Ba₃Ga₂, thin film exposing the (110) face, ~12 Å thick by HSE06 → work function Φ 2.26 eV
LaRuIn (P31m) by r²SCAN → length of lattice vector a 7.496 angstrom, lattice constant c 4.242 angstrom
FeRh₄ZnSnPb (I4̄m2, No. 119) by r²SCAN → near-Fermi-level density of states (DOS, window half-width ≈ 0.4 eV) 0.472 states/eV per atom, spin polarization near the Fermi level -41.93 %, ω_max(Γ) of the simulation cell 222.2 cm^-1, highest spin moment of any atom 3.419 μ_B, energy relative to the composition-weighted average of FeRh₄ZnPb₂ and FeRh₄ZnSn₂ in their P4/mmm forms 1.966 meV/atom
TaFeAs (Pnma, No. 62), Ta_Fe[0] center, 24-atom simulation cell by HSE06 → near-Fermi-level density of states (DOS, window half-width ≈ 0.4 eV) 0.327 states/eV per atom